{"compound": "1T-PdTe2", "system": "(10-10) surface, film 7.0 angstroms in thickness", "method": "DFT (PBEsol)", "E_surf [J m-2]": 0.46}
{"compound": "CrB-type CaSi", "space_group": "Cmcm, orthorhombic", "system": "Ga_Si center, sublattice concentration 1/16", "method": "PET-MAD-S 1.6 (machine-learned potential)", "ΔE_sub [eV]": 0.08}